formula; symmetry; functional; result
L12 Mn3Ge; -; r2SCAN; "energy lowering from the most stable collinear to a non-collinear spin structure 94.7 meV per magnetic atom; energy gain of noncollinear order at fixed geometry 113.4 meV per magnetic atom; stabilisation energy of the lowest-energy order found (collinear or non-collinear) with respect to the candidate's own magnetic order 123.6 meV per magnetic atom; angle between the closest noncollinear magnetic moments 108 °; m_net per magnetic atom (spins free to rotate) 1.23 Bohr magnetons; magnetization allowing for noncollinear spins 0.77 T"
Rb2PdCr9S16 (rubidium palladium chromium sulfide); P-1, No. 2; r2SCAN; "energy lowering from the most stable collinear to a non-collinear spin structure 0.0 meV per magnetic atom; energy gain of noncollinear order at fixed geometry 0.0 meV per magnetic atom; E(lowest coplanar or collinear) − E(noncoplanar) 0.0 meV per magnetic atom; stabilisation energy of the lowest-energy order found (collinear or non-collinear) with respect to the candidate's own magnetic order 0.0 meV per magnetic atom; m_net per magnetic atom (spins free to rotate) 0.00 Bohr magnetons; magnetization allowing for noncollinear spins 0.00 T"
Li4Ag2F11 (lithium silver fluoride); Amm2, No. 38; r2SCAN; "energy lowering from the most stable collinear to a non-collinear spin structure 0.0 meV per magnetic atom; energy gain of noncollinear order at fixed geometry 0.0 meV per magnetic atom; E(lowest coplanar or collinear) − E(noncoplanar) 0.0 meV per magnetic atom; stabilisation energy of the lowest-energy order found (collinear or non-collinear) with respect to the candidate's own magnetic order 0.0 meV per magnetic atom; m_net per magnetic atom (spins free to rotate) 0.00 Bohr magnetons; magnetization allowing for noncollinear spins 0.00 T"
tetragonal V2FeO4; -; r2SCAN; "energy lowering from the most stable collinear to a non-collinear spin structure 0.0 meV per magnetic atom; energy gain of noncollinear order at fixed geometry 0.0 meV per magnetic atom; E(lowest coplanar or collinear) − E(noncoplanar) 0.0 meV per magnetic atom; stabilisation energy of the lowest-energy order found (collinear or non-collinear) with respect to the candidate's own magnetic order 0.0 meV per magnetic atom; m_net per magnetic atom (spins free to rotate) 0.00 Bohr magnetons; magnetization allowing for noncollinear spins 0.00 T"
Na3Fe2O4; C2221; r2SCAN; "energy lowering from the most stable collinear to a non-collinear spin structure 0.0 meV per magnetic atom; energy gain of noncollinear order at fixed geometry 0.0 meV per magnetic atom; E(lowest coplanar or collinear) − E(noncoplanar) 0.0 meV per magnetic atom; stabilisation energy of the lowest-energy order found (collinear or non-collinear) with respect to the candidate's own magnetic order 0.0 meV per magnetic atom; m_net per magnetic atom (spins free to rotate) 0.50 Bohr magnetons; magnetization allowing for noncollinear spins 0.10 T"
Fe3NiSb4 (iron nickel antimonide); P6_3/mmc, No. 194; r2SCAN; "energy lowering from the most stable collinear to a non-collinear spin structure 2.5 meV per magnetic atom; energy gain of noncollinear order at fixed geometry 4.3 meV per magnetic atom; E(lowest coplanar or collinear) − E(noncoplanar) 0.0 meV per magnetic atom; stabilisation energy of the lowest-energy order found (collinear or non-collinear) with respect to the candidate's own magnetic order 2.5 meV per magnetic atom; angle between the closest noncollinear magnetic moments 120 °; m_net per magnetic atom (spins free to rotate) 0.00 Bohr magnetons"
Cs2Cr3S4; Cm; r2SCAN+rVV10; "energy lowering from the most stable collinear to a non-collinear spin structure 0.0 meV per magnetic atom; energy gain of noncollinear order at fixed geometry 0.0 meV per magnetic atom; E(lowest coplanar or collinear) − E(noncoplanar) 0.0 meV per magnetic atom; stabilisation energy of the lowest-energy order found (collinear or non-collinear) with respect to the candidate's own magnetic order 0.0 meV per magnetic atom; m_net per magnetic atom (spins free to rotate) 0.00 Bohr magnetons; magnetization allowing for noncollinear spins 0.00 T"
FeF3 (ferric fluoride); P6/mmm, No. 191; r2SCAN+U; "energy lowering from the most stable collinear to a non-collinear spin structure 8.3 meV per magnetic atom; energy gain of noncollinear order at fixed geometry 8.8 meV per magnetic atom; E(lowest coplanar or collinear) − E(noncoplanar) 0.0 meV per magnetic atom; stabilisation energy of the lowest-energy order found (collinear or non-collinear) with respect to the candidate's own magnetic order 8.3 meV per magnetic atom; angle between the closest noncollinear magnetic moments 120 °; m_net per magnetic atom (spins free to rotate) 0.00 Bohr magnetons"
MnYAsN; Pmmn, No. 59; LDA; "energy lowering from the most stable collinear to a non-collinear spin structure 11.1 meV per magnetic atom; energy gain of noncollinear order at fixed geometry 12.4 meV per magnetic atom; E(lowest coplanar or collinear) − E(noncoplanar) 0.0 meV per magnetic atom; stabilisation energy of the lowest-energy order found (collinear or non-collinear) with respect to the candidate's own magnetic order 11.1 meV per magnetic atom; angle between the closest noncollinear magnetic moments 141 °; m_net per magnetic atom (spins free to rotate) 0.00 Bohr magnetons"
Mn5Fe2S8 (manganese iron sulfide); P-42m, No. 111; r2SCAN; "energy lowering from the most stable collinear to a non-collinear spin structure 1.2 meV per magnetic atom; energy gain of noncollinear order at fixed geometry 1.2 meV per magnetic atom; E(lowest coplanar or collinear) − E(noncoplanar) 0.0 meV per magnetic atom; stabilisation energy of the lowest-energy order found (collinear or non-collinear) with respect to the candidate's own magnetic order 1.2 meV per magnetic atom; angle between the closest noncollinear magnetic moments 138 °; m_net per magnetic atom (spins free to rotate) 1.86 Bohr magnetons"